Simulation summary

| crystal | theory | result |
|---|---|---|
| gas-phase ligand exchange MoO2F2 + Al(N(CH3)2)3 → MoO2(N(CH3)2)F + Al(N(CH3)2)2F | ωB97X-D3(BJ) | Mo-F distance (reacting bond in the first reactant) 1.84 Å; Mo-F Mayer bond order (reacting bond in the first reactant) 0.82; Hirshfeld charge on the Mo in the first reactant 1.10 e; Al-N distance (reacting bond in the second reactant) 1.78 Å; Al-N Mayer bond order (reacting bond in the second reactant) 1.11; Hirshfeld charge on the Al in the second reactant 0.58 e |
| bimolecular gas-phase exchange MoF5 + SiH(CH3)3 → MoHF4 + SiF(CH3)3 | ωB97X-D3(BJ) | Mo-F distance (reacting bond in the first reactant) 1.81 Å; Mo-F Mayer bond order (reacting bond in the first reactant) 0.96; Hirshfeld charge on the Mo in the first reactant 1.08 e; Si-H distance (reacting bond in the second reactant) 1.49 Å; Si-H Mayer bond order (reacting bond in the second reactant) 0.94; Hirshfeld charge on the Si in the second reactant 0.36 e |